First-principles data

Within r2SCAN, an O atom (bonded to 1 Ga and 2 Zn; 3.25 Å from the defect) at interstitial H (charge +1; as a hydroxyl; nearest metals Ga at 2.4 Å, Zn at 2.5 Å, Ga at 2.7 Å, Ga at 3.4 Å and Zn at 3.5 Å) in amorphous InGaZnO4 of low density (5.24 g/cm³) (remark: not checked against measurements; a learned potential made the glass; without the cell's charged background, about 0.2 eV higher per unit of positive charge; with the core hole its sign may differ) is found to have a ΔE_B(O 1s, initial state) with respect to the pristine-film O average of 0.03 eV and a ΔE_B(O 1s, initial state) with respect to the same site in the defect-free cell of -0.01 eV.